DFT-r2SCAN gives Mo₂Co₃Ir₃ (Pm) an average atomic basin volume of molybdenum from Bader analysis of 12.2 Å³, an average atomic basin volume of cobalt from Bader analysis of 10.5 Å³ and an average atomic basin volume of iridium from Bader analysis of 16.5 Å³.
DFT-r2SCAN predicts that VIr₅Ga₄ (P4/mmm) has an average atomic basin volume of vanadium from Bader analysis of 9.3 Å³, an average atomic basin volume of iridium from Bader analysis of 18.1 Å³ and an average atomic basin volume of gallium from Bader analysis of 9.7 Å³.
DFT-r2SCAN predicts that Nb3PdAu (I4mm) has an average atomic basin volume of niobium from Bader analysis of 16.1 Å³, an average atomic basin volume of palladium from Bader analysis of 17.6 Å³ and an average atomic basin volume of gold from Bader analysis of 20.1 Å³.
r2SCAN+rVV10 gives Na₂SrCl₄ (Cmcm) an average atomic basin volume of sodium from Bader analysis of 8.9 Å³, an average atomic basin volume of strontium from Bader analysis of 18.9 Å³ and an average atomic basin volume of chlorine from Bader analysis of 33.3 Å³.
DFT-r2SCAN predicts that CrCoRu₂ (P4/mmm) has an average atomic basin volume of chromium from Bader analysis of 9.7 Å³, an average atomic basin volume of cobalt from Bader analysis of 11.1 Å³ and an average atomic basin volume of ruthenium from Bader analysis of 15.2 Å³.
DFT-r2SCAN predicts that Y₂ZnGa₉ (P4/mmm) has an average atomic basin volume of yttrium from Bader analysis of 15.6 Å³, an average atomic basin volume of zinc from Bader analysis of 14.7 Å³ and an average atomic basin volume of gallium from Bader analysis of 19.6 Å³.
r2SCAN+U gives Na₃WF₈ (C2/c) an average atomic basin volume of sodium from Bader analysis of 8.3 Å³, an average atomic basin volume of tungsten from Bader analysis of 9.1 Å³ and an average atomic basin volume of fluorine from Bader analysis of 13.9 Å³.
r2SCAN+U predicts that FrGdMo2O8 (P2/c) has an average atomic basin volume of francium from Bader analysis of 40.9 Å³, an average atomic basin volume of gadolinium from Bader analysis of 14.0 Å³, an average atomic basin volume of molybdenum from Bader analysis of 10.0 Å³ and an average atomic basin volume of oxygen from Bader analysis of 15.9 Å³.
DFT-r2SCAN gives Hf₄TiN₄ (I4/m) an average atomic basin volume of hafnium from Bader analysis of 12.9 Å³, an average atomic basin volume of titanium from Bader analysis of 12.6 Å³ and an average atomic basin volume of nitrogen from Bader analysis of 12.0 Å³.
DFT-r2SCAN gives NiIn₂ (Fm-3m) an average atomic basin volume of nickel from Bader analysis of 16.2 Å³ and an average atomic basin volume of indium from Bader analysis of 21.2 Å³.
DFT-r2SCAN gives YNi₃P₂ (C2/m) an average atomic basin volume of yttrium from Bader analysis of 13.6 Å³, an average atomic basin volume of nickel from Bader analysis of 11.4 Å³ and an average atomic basin volume of phosphorus from Bader analysis of 16.0 Å³.
DFT-r2SCAN gives Ho₃InS₆ (Pnnm) an average atomic basin volume of holmium from Bader analysis of 15.1 Å³, an average atomic basin volume of indium from Bader analysis of 14.6 Å³ and an average atomic basin volume of sulfur from Bader analysis of 25.1 Å³.